First-principles data

[rev-vdW-DF2] WMoSe2Te2 [P-6m2], neutral tellurium antisite on the tungsten site (TeW), 24-atom cell, from the pure elements: E_form = 4.29 eV
[PBE] (10-10) HfNi2Sb surface [P63/mmc], 3.7 Å film: average DOS within approximately ±0.2 eV of the Fermi level = 1.073 states/eV per atom